Calculated properties

Compound; Space group; System; Theory; Remark; Energy relative to the P1 structure [meV/atom]
SiO₂; I4₁/amd; -; MACE-MPA-0 (machine-learned potential); -; 226.2
rhombohedral KIO₃; -; R3m before relaxation; rSCAN; doubtful: it includes the strain energy of another functional's geometry; 7.27